Task: estimate the r2SCAN+rVV10 result for the reaction AlCl3(g) + NH2* → NH(AlCl2)* + HCl(g) (exchange with a surface group; the two bonds swap partners) at a surface In atom on otherwise hydrogen-covered InN(0001) surface (0.75 ML H coverage, H on an adjacent In, 1.30 nm² surface cell) (remark: the surface rearranged as it relaxed).
Answer: ZPE(adsorbed state before reaction) − ZPE(separated reactants) 0.05 eV

Task: estimate the r2SCAN+rVV10 result for the etch step COF2(g) → COF (on 1 Hf and 1 O) + F (on 2 Hf), with the surface's Hf-O formed, and Hf-O parted (COF2 breaking its C-F bond) on clean (001) facet of m-HfO2 (cell area 1.06 nm²) (remark: the surface is metastable, as it has a lower form).
Answer: ZPE correction to E_ads before reaction 0.05 eV and ZPE(product) − ZPE(separated reactants) 0.07 eV

Q: What does r2SCAN+rVV10 give for the reaction O-H* + Zr(OtBu)4 → O-Zr(OtBu)3* + tBuOH (first ligand exchange) on hydroxylated ZrO2(-111) of the monoclinic phase, with 4.5 bridging OH groups per nm² (simulation cell of area 1.33 nm²) (remark: includes a rearrangement of the surface)?
A: The change in zero-point energy upon adsorption, before any reaction is -0.03 eV.

Task: estimate the r2SCAN+rVV10 result for the reaction Ti(OiPr)4 → Ti(OiPr)3* + OiPr* (dissociative adsorption) on bare α-Al2O3(0001) (simulation cell of area 1.37 nm²).
Answer: change in zero-point energy upon adsorption, before any reaction 0.03 eV and ΔZPE_rxn (separated reactants → product) 0.02 eV

Task: estimate the r2SCAN+rVV10 result for the etch step F2(g) → F (on a further H) + F (on a further N), with the surface's N-H parted, which frees HF (the first reaction of F2 near the Si-N back bond of (*N)3SiF) on amorphous Si3N4 with 4.3 F and 4.3 NH per nm² (near the site: one N that starts bonded to Si at 1.74, Si at 1.77 and Si at 1.79 Å, 1.16 nm² cell) (remark: one patch of a glass that a learned potential made; one site of one small amorphous model; the surface is metastable, as it has a lower form).
Answer: ΔE_ZPE of adsorption into the pre-reaction state 0.01 eV

Task: estimate the r2SCAN+rVV10 result for the ligand transfer F* + GaCl3 → Cl* + GaFCl2, which hands Cl to a top Li atom (originally bonded to 5 F) on (100) LiF (cell area 1.18 nm²).
Answer: ZPE correction to E_ads before reaction 0.01 eV

Task: estimate the r2SCAN+rVV10 result for the reaction N-H* + SiH2(NEt2)2 → N-SiH2(NEt2)* + HNEt2 (first ligand exchange) on TiN(111) surface with every next-layer N site occupied by NH (surface supercell of 0.93 nm²).
Answer: ZPE(adsorbed state before reaction) − ZPE(separated reactants) 0.01 eV and ZPE correction to the reaction energy, separated reactants → separated products 0.06 eV

Task: estimate the r2SCAN+rVV10 result for the etch step (*CH2)(*O)2SiF + H(g) → (*CH2)(*O)SiHF + *O• (H• breaking the Si-O back bond, from the Si side; CH2 in place of one of the site's O neighbours) on α-cristobalite SiO2(101) surface with 4.9 single silanols/nm² (in-plane cell area of 1.63 nm²).
Answer: ΔE_ZPE of adsorption into the pre-reaction state 0.04 eV and ZPE(product) − ZPE(separated reactants) 0.17 eV

Q: What does r2SCAN+rVV10 give for the ligand transfer F* + Zn(C2H5)2 → C2H5* + ZnF(C2H5), which hands C2H5 to a top Al atom (originally bonded to 6 F) on α-AlF3(01-12) at its sixfold site (1.92 nm² cell)?
A: The ZPE correction to E_ads before reaction is 0.03 eV and the ZPE correction to the reaction energy (separated reactants → separated products) is 0.00 eV.